{"compound": "L12 Al3Zr", "space_group": "Pm-3m", "system": "r2SCAN structure", "method": "LAK", "ρ₀λ product (constant mean free path approximation) [×10⁻¹⁶ Ω m²]": 9.79}
{"compound": "Co2ScSi2", "space_group": "I4/mmm", "system": "at the r2SCAN equilibrium geometry", "method": "r2SCAN", "ρ₀λ product along a (constant mean free path approximation) [×10⁻¹⁶ Ω m²]": 17.8, "(ρ₀λ)_c, constant mean free path [×10⁻¹⁶ Ω m²]": 10.5, "ρλ product (constant mean free path, from the direction-averaged conductivity) [×10⁻¹⁶ Ω m²]": 14.4}
{"compound": "NiP3W2", "space_group": "C2/m", "system": "structure optimized with r2SCAN, axes chosen so that a > c > b", "method": "r2SCAN with spin–orbit coupling", "ρλ product (constant mean free path, from the direction-averaged conductivity) [×10⁻¹⁶ Ω m²]": 23.3}
{"compound": "AlLi2Rh", "space_group": "F-43m", "system": "at the r2SCAN equilibrium geometry", "method": "LAK", "ρ₀λ product (constant mean free path approximation) [×10⁻¹⁶ Ω m²]": 9.48}
{"compound": "BiPtSe", "space_group": "P2_13", "system": "at the r2SCAN equilibrium geometry", "method": "PBEsol", "ρ₀λ product (constant mean free path approximation) [×10⁻¹⁶ Ω m²]": 20.6}
{"compound": "B2Co3Zr", "space_group": "R-3m", "system": "at the r2SCAN equilibrium geometry", "method": "r2SCAN with spin–orbit coupling", "ρ₀λ product along a (constant mean free path approximation) [×10⁻¹⁶ Ω m²]": 31.0, "(ρ₀λ)_c, constant mean free path [×10⁻¹⁶ Ω m²]": 9.24, "ρλ product (constant mean free path, from the direction-averaged conductivity) [×10⁻¹⁶ Ω m²]": 17.4}
{"compound": "CoPZr", "space_group": "Pnma", "system": "structure optimized with r2SCAN, axes chosen so that c > a > b", "method": "r2SCAN", "ρ₀λ product along a (constant mean free path approximation) [×10⁻¹⁶ Ω m²]": 180, "ρλ along the b axis at constant λ [×10⁻¹⁶ Ω m²]": 91.5, "(ρ₀λ)_c, constant mean free path [×10⁻¹⁶ Ω m²]": 126, "ρλ product (constant mean free path, from the direction-averaged conductivity) [×10⁻¹⁶ Ω m²]": 123}
{"compound": "CaSiZn", "space_group": "P6_3/mmc", "system": "at the r2SCAN equilibrium geometry", "method": "r2SCAN", "ρ₀λ product along a (constant mean free path approximation) [×10⁻¹⁶ Ω m²]": 91.0, "(ρ₀λ)_c, constant mean free path [×10⁻¹⁶ Ω m²]": 91.6, "ρλ product (constant mean free path, from the direction-averaged conductivity) [×10⁻¹⁶ Ω m²]": 91.2}
{"compound": "LiRuSn4", "space_group": "I4/mcm", "system": "at the r2SCAN equilibrium geometry", "method": "r2SCAN", "ρ₀λ product along a (constant mean free path approximation) [×10⁻¹⁶ Ω m²]": 28.5, "(ρ₀λ)_c, constant mean free path [×10⁻¹⁶ Ω m²]": 13.3, "ρλ product (constant mean free path, from the direction-averaged conductivity) [×10⁻¹⁶ Ω m²]": 20.7}
{"compound": "Hf5Sn3", "space_group": "P6_3/mcm", "system": "at the r2SCAN equilibrium geometry", "method": "HSE06", "ρ₀λ product along a (constant mean free path approximation) [×10⁻¹⁶ Ω m²]": 35.7, "(ρ₀λ)_c, constant mean free path [×10⁻¹⁶ Ω m²]": 19.4, "ρλ product (constant mean free path, from the direction-averaged conductivity) [×10⁻¹⁶ Ω m²]": 27.9}
{"compound": "Hg2K", "space_group": "Imma", "system": "r²SCAN geometry, a < b < c setting", "method": "HSE06", "ρ₀λ product along a (constant mean free path approximation) [×10⁻¹⁶ Ω m²]": 17.6, "ρλ along the b axis at constant λ [×10⁻¹⁶ Ω m²]": 15.6, "(ρ₀λ)_c, constant mean free path [×10⁻¹⁶ Ω m²]": 22.1, "ρλ product (constant mean free path, from the direction-averaged conductivity) [×10⁻¹⁶ Ω m²]": 18.1}
{"compound": "BaIrP", "space_group": "P2_13", "system": "at the r2SCAN equilibrium geometry", "method": "HSE06", "ρ₀λ product (constant mean free path approximation) [×10⁻¹⁶ Ω m²]": 38.9}
{"compound": "Cu3Ga8Lu3", "space_group": "Immm", "system": "r²SCAN geometry, a < b < c setting", "method": "r2SCAN with spin–orbit coupling", "ρ₀λ product along a (constant mean free path approximation) [×10⁻¹⁶ Ω m²]": 23.5, "ρλ along the b axis at constant λ [×10⁻¹⁶ Ω m²]": 21.2, "(ρ₀λ)_c, constant mean free path [×10⁻¹⁶ Ω m²]": 33.6, "ρλ product (constant mean free path, from the direction-averaged conductivity) [×10⁻¹⁶ Ω m²]": 25.1}
{"compound": "1H-AlCaSi", "space_group": "P-6m2", "system": "at the r2SCAN equilibrium geometry", "method": "r2SCAN", "ρ₀λ product along a (constant mean free path approximation) [×10⁻¹⁶ Ω m²]": 16.5, "(ρ₀λ)_c, constant mean free path [×10⁻¹⁶ Ω m²]": 26.9, "ρλ product (constant mean free path, from the direction-averaged conductivity) [×10⁻¹⁶ Ω m²]": 19.0}
{"compound": "PbS6Ta3", "space_group": "P6_3/mcm", "system": "at the r2SCAN equilibrium geometry", "method": "PBEsol", "ρ₀λ product along a (constant mean free path approximation) [×10⁻¹⁶ Ω m²]": 26.3, "(ρ₀λ)_c, constant mean free path [×10⁻¹⁶ Ω m²]": 363, "ρλ product (constant mean free path, from the direction-averaged conductivity) [×10⁻¹⁶ Ω m²]": 38.1}
{"compound": "Pt2Si3", "space_group": "P6_3/mmc", "system": "at the r2SCAN equilibrium geometry", "method": "PBEsol", "ρ₀λ product along a (constant mean free path approximation) [×10⁻¹⁶ Ω m²]": 11.5, "(ρ₀λ)_c, constant mean free path [×10⁻¹⁶ Ω m²]": 18.5, "ρλ product (constant mean free path, from the direction-averaged conductivity) [×10⁻¹⁶ Ω m²]": 13.2}